Computed values

| Crystal | Symmetry | System | Method | Remark | Substitution energy [eV] |
|---|---|---|---|---|---|
| akimotoite (magnesium metasilicate) | - | Y replacing Mg, 1 in 8 | r²SCAN+D3(BJ)-ATM | - | 3.58 |
| TaCrN | P31m | O substituting for N (site 2 of 2), 1 in 9 | DFT (PBEsol) | - | -0.20 |
| tantalum disilicide | P3_112 | Ga replacing Ta, 1 in 9 | PET-MAD-S 1.6 (machine-learned potential) | - | 4.03 |
| CsCuS | Cmcm | Se replacing S, 1 in 12 | r²SCAN+rVV10 | - | 0.32 |
| ScNiAl4 | P21/m | Hg substituting for Al (4-fold site), 1 in 16 | r²SCAN+SOC | - | 0.99 |
| VMo2TaS8 | Pmm2 | Bi replacing Mo (site 2 of 2), 1 in 4 | optB88-vdW | doubtful: it includes the strain energy of another functional's geometry | 5.00 |
| InAl2BP4 | Pm | Si replacing P (site 4 of 4), 1 in 16 | r2SCAN meta-GGA | - | 1.22 |
| GaSH | P1 | As replacing S (site 1 of 2), 1 in 8 | DFT-LDA | doubtful: it includes the strain energy of another functional's geometry | 2.32 |